compound & case & theory & remark & nuclear quadrupole coupling constant C_Q of ⁶⁷Zn [MHz] \\
\hline
low-density amorphous structure of InGaZnO$_{4}$ at 4.75 grams per cubic centimetre & Zn atom (bonded to 4 O; 2.88 Å from the defect) at interstitial H (charge -1; as H on metal; nearest metals Zn at 1.7 Å, In at 2.1 Å, Zn at 2.9 Å, In at 2.9 Å and Ga at 3.3 Å) & HSE06 on r2SCAN geometries & such values missed their lab check; a learned potential made the glass; usually not the lowest form at this charge & 30.3 \\